{"compound": "Hf2ZrSnS8", "space_group": "C2/m", "system": "sheet, 3 layers", "method": "HSE12", "electron affinity (EA) [eV]": 5.36}
{"compound": "TaSi2", "space_group": "P3212", "method": "HSEsol+SOC", "average DOS within approximately ±0.4 eV of the Fermi level [states/eV per atom]": 0.245}